Computed values

| compound | symmetry | case | method | remark | result |
|---|---|---|---|---|---|
| amorphous gallium zinc oxide with an atomic Ga:Zn ratio of 2:1 | - | Ga atom (neighbours O at 1.83, 1.85, 1.87 and 1.88 Å; nearest metal Ga at 3.03 Å; 4.53 Å from the defect) at an O vacancy (charge +1; the missing O was bonded to 2 Ga and 1 Zn; nearest metals Ga at 1.7 Å, Ga at 1.8 Å, Zn at 2.2 Å, Zn at 3.0 Å and Ga at 3.0 Å) | HSE06 on r2SCAN geometries | not checked against measurements; a learned potential made the glass; this method's Ga and In couplings were 30 to 70% too small in two measured radicals; the isotropic part lacks core polarization; this form is never the stable one in HSE06 | ⁶⁹Ga isotropic hyperfine coupling constant 52.2 MHz; ⁶⁹Ga principal hyperfine coupling (smallest in magnitude) 49.6 MHz; ⁶⁹Ga hyperfine principal value (intermediate in magnitude) 49.9 MHz; ⁶⁹Ga hyperfine coupling A_zz (largest-magnitude principal value) 57.3 MHz |
| reaction Ir(CH2CHCH2)3* + O* → Ir(CH2CHCH2)2(CH2CCH2)* + OH* on the Ir(211) surface | - | - | harmonic transition-state theory on r2SCAN+rVV10//rev-vdW-DF2 | the same calculation in rev-vdW-DF2 missed its lab check on barriers; a much lower path may exist | log₁₀(k_1/s⁻¹), forward step, per site with θ = 1 for each adsorbed reactant, T = 200 °C -15.1; log₁₀(k_1/s⁻¹), forward step, per site with θ = 1 for each adsorbed reactant, T = 300 °C -10.2; log₁₀(k_1/s⁻¹), forward step, per site with θ = 1 for each adsorbed reactant, T = 400 °C -6.7; log10 of the reverse rate constant in s⁻¹ at 300 °C, per site at unit coverages -15.5 |
| the reaction cyclo[CH(SiH2)CHCHCHCH]* → (Cp)* + SiH2* on Ni/Si-terminated NiSi(010) (axes b < a < c) | - | - | harmonic transition-state theory on r2SCAN+rVV10//rev-vdW-DF2 | the same calculation in rev-vdW-DF2 missed its lab check on barriers | log10 of the forward rate coefficient in s⁻¹ at 200 °C 5.9; log10 of the forward rate coefficient in s⁻¹ at 300 °C 7.2; log10 of the forward rate coefficient in s⁻¹ at 400 °C 8.1; log10 of the reverse rate constant in s⁻¹ at 300 °C, per site at unit coverages 2.7 |
| wurtzite AlN with Ti on 8.33% of the cation sites and C on 8.33% of the anion sites | - | stress-free, one quasi-random Al44Ti4C4N44 cell, single domain | HSE06 hybrid DFT | the same calculation in r2SCAN+rVV10 missed its lab check | 33 component of the piezoelectric strain tensor d 7.5 pm/V; 31 component of the piezoelectric strain tensor d -2.8 pm/V; 15 component of the piezoelectric strain tensor d -2.1 pm/V; d33,f with in-plane substrate clamping, along c 5.44 pm/V |
| amorphous In-Ga-Zn oxide (In:Ga:Zn = 5:1:6) | - | O atom (bonded to 3 In and 1 Zn; 3.19 Å from the defect) at an O vacancy holding two H (charge 0; as two H on metals; the missing O was bonded to 1 In, 1 Ga and 1 Zn; nearest metals Zn at 1.9 Å, Ga at 1.9 Å, In at 2.3 Å, Zn at 3.4 Å and Zn at 3.5 Å) | LAK on r2SCAN geometries | such values missed their lab check; a learned potential made the glass | ¹⁷O C_Q 1.83 MHz |
| the gas-phase dissociation Mo(C2H4)(CO)2⁺ → Mo(C2H4)(CO)⁺ + CO | - | - | ωB97M-V//ωB97X-D3(BJ) | not checked against measurements; a ground state's spin is unsure | dissociation energy at 0 K 1.21 eV |
| PbS | Fm-3m, No. 225 | cleavage along the (110) plane, 5.98 Å × 8.45 Å simulation cell, separated along a stepped cut | r2SCAN+rVV10 on r2SCAN geometries | not checked against measurements; may depend on the slab's thickness | relaxed cleavage energy (sum over both faces, most stable structure found in r2SCAN) 0.962 J m-2 |
| free pair of neutral copper and lanthanum atoms | - | ΔE = E_pair − ΣE_atom, lowest electronic state identified | scalar-relativistic LDA | not checked against measurements | interaction energy at a separation of 0.3 Å 9694.1 eV; interaction energy at a separation of 0.35 Å 6517.1 eV; interaction energy at a separation of 0.4 Å 4544.3 eV; interaction energy at a separation of 0.45 Å 3180.2 eV; interaction energy at a separation of 0.5 Å 2272.4 eV; interaction energy at a separation of 0.6 Å 1249.3 eV |
| TiCl4 adsorbate on a bare β-Ga2O3(010) slab | - | molecularly adsorbed at 0.73 per nm² | r2SCAN+rVV10 | partly dissociated, with a bond stretched by over 18%; the surface is metastable, as it has a lower form; a bond of the surface opens | net Bader charge of the adsorbate -0.01 e; adsorption-induced vacuum level shift 0.34 eV |
| gas-phase ion-pair formation e⁻ + SiH3(OtBu) → SiH2(OtBu)⁺ + H⁻ + e⁻ | - | - | ωB97M-V//ωB97X-D3(BJ) | not checked against measurements | E_th (thermochemical, 0 K) 9.71 eV |
| silanol-terminated SiO2 (α-cristobalite, (101) face) with 4.9 single ≡Si–OH sites per nm² | - | surface O atom (bonded to H and Si, and to Ti of the adsorbate; 0.1 Å above the adsorbate-free surface's top heavy atom) beside intact adsorbed Ti(OEt)4, adsorbate coverage of 0.61 per nm² | r2SCAN ΔSCF on r2SCAN+rVV10 geometries | its lab check passed, but had no case like this | O 1s BE (vs. E_vac of the adsorbate-free surface, one-point calibration to experiment) 538.55 eV; ΔBE(O 1s) vs. the substrate peak 0.57 eV; O 1s BE shift from the substrate line (initial-state part only) 0.45 eV; ΔBE_final(O 1s) vs. substrate peak 0.12 eV |
| amorphous phase of SrTiO3 | - | reaction Ti-O + H2O → Ti-OH + H-O of one molecule with one Ti-O bond, at one 1.8 Å bond picked for a low transition state, with the attacked Ti bonded to 5 O, and the leaving O to 1 Ti and 3 Sr at angles of 100°, 100° and 106° to the bond, in the product | r2SCAN+rVV10 | a learned potential made the glass; other bonds change too; the attacked bond doesn't fully break | distance of the departing oxygen atom from the attacked titanium atom 2.02 Å; interatomic distance from the attacked Ti center to the O of the reacting molecule 2.13 Å; distance between the attacking molecule's oxygen and the transferring hydrogen 3.53 Å; interatomic distance between the departing O and the migrating H 0.98 Å |
| cubic In2O3 | - | vanadium on the In site, In site surrounded by 6 O atoms averaging 2.19 Å away, m_tot(q = +1) = 1 μB, m_tot(q = 0) = 2 μB | r2SCAN meta-GGA | one charge would lose its carrier to a band; the host also self-traps holes; such energies were too low in their lab check | vertical emission energy for recombination of a valence band hole with the defect in charge state 0 1.04 eV |
| yttrium-doped wurtzite AlN (33.3% of cation sites) | - | (0001) film, -1% biaxial strain, one Al32Y16N48 SQS | r2SCAN meta-GGA | not checked against measurements | a-axis lattice parameter 3.317 Å; c-axis length 5.236 Å |
| H/Ge(110) surface, H-covered everywhere but the reaction site | - | reaction SiH3* + H* → SiH2* + H2(g) (elimination from an adsorbed fragment; the group's H leaves with the other site's H) at two bonded surface atoms (Ge-SiH3 and Ge-H), lateral cell area of 1.36 nm² | r2SCAN+rVV10 | not checked against measurements | reaction energy to the separated products at the best site found 1.56 eV |
| scission of surface-bound Al(CH3)Br into surface-bound AlBr and CH3 on Mo(111) | - | - | r2SCAN+rVV10//rev-vdW-DF2 | this method puts whole depositions too far uphill | reaction energy with each species adsorbed separately -0.08 eV |
| gaseous SnCl3(OSiH3) | - | name: trichloro(siloxo)tin | ωB97M-V without VV10//ωB97X-D3(BJ) | not checked against measurements | isotropic static electronic polarizability 15.8 Å^3 |
| Si(100)-(2×1), with one F on each dimer atom | - | one impact of a neutral 50 eV Ar atom, incident along the normal, on a line that passes 1.31 Å from Si 2.5 Å below the top and 0.63 Å from Si 3.9 Å below the top, slab at 0 K, depths below the host's highest atom, negative above it | r2SCAN molecular dynamics | one trajectory, not a mean | distance from the projectile to the nearest atom at 521 fs 2.76 Å |
| Si DB with three O nearest neighbours near the Si(001)/SiO2 interface (model #3) | - | 3.6 angstroms inside the SiO2 (amorphous) from interface 2 | TASK | one site in one model; shallow levels aren't counted | charge state stable for all Fermi levels in the Si band gap 0.00 e |
| low-density a-InGaZnO4 model with ρ = 4.75 g·cm⁻³ | - | In atom (neighbours O at 2.01, 2.05, 2.06 and 2.06 Å; nearest metal Ga at 3.16 Å; 3.16 Å from the defect) at an O vacancy (charge +1; the missing O was bonded to 1 In and 1 Ga; nearest metals Ga at 1.9 Å, In at 1.9 Å, In at 3.2 Å, Zn at 3.5 Å and Zn at 3.9 Å) | LAK on r2SCAN geometries | not checked against measurements; a learned potential made the glass; the isotropic part lacks core polarization; this form is never the stable one in HSE06 | isotropic hyperfine constant A_iso of ¹¹⁵In -24.5 MHz; principal hyperfine parameter A_ii of ¹¹⁵In (smallest in magnitude) -23.6 MHz; ¹¹⁵In HFCC (intermediate-magnitude principal component) -24.4 MHz; largest-magnitude eigenvalue of the In-115 hyperfine matrix -25.6 MHz |
| Au | Fm-3m | free-standing 1.07 nm diameter [100] nanowire, 21 atoms per repeat, 300 K, current along the wire | PBEsol on rescaled r2SCAN geometries | not checked against measurements | ballistic conductance G_b 11.0 G₀; specific ballistic conductance G_b/A 0.975 ×10¹⁵ S/m²; ballistic conductance per unit area normalised by its bulk value 1.10; CRTA conductivity divided by the bulk value at identical τ 0.918 |
| the reaction CH2NH2* → CH2* + NH2* on N/Ti-terminated TiN(100) | - | - | harmonic transition-state theory on r2SCAN+rVV10//rev-vdW-DF2 | the same calculation in rev-vdW-DF2 missed its lab check on barriers | log10 of the forward rate coefficient in s⁻¹ at 200 °C 0.1; log10 of the forward rate coefficient in s⁻¹ at 300 °C 2.5; log10 of the forward rate coefficient in s⁻¹ at 400 °C 4.3; log10 of the reverse rate constant in s⁻¹ at 300 °C, per site at unit coverages 7.2 |
| gas-phase reaction SF2 → SF + F | - | - | a collision-limit estimate on ωB97M(2)//PBE0-D3(BJ) | not checked against measurements | upper-limit estimate of log10(k_∞ / s⁻¹) at T = 200 °C -24.4; upper-limit estimate of log10(k_∞ / s⁻¹) at T = 300 °C -17.2; upper-limit estimate of log10(k_∞ / s⁻¹) at T = 400 °C -12.2 |
| shorted thin-film capacitor of wurtzite-structured Al0.67Sc0.33N(0001) with N-terminated HfN(111) as top and bottom electrodes | - | 8-cation-layer film, minority cations ordered in zigzag chains, NaCl-type HfN electrodes strained to the film's lattice, monodomain, sharp interfaces | LDA on r2SCAN+rVV10 geometries | the same calculation in r2SCAN+rVV10 missed its lab check; an electrode reconstructed; includes any change in the interface's bonding | n-type SBH difference between polarization states (away from minus toward the electrode) 0.71 eV |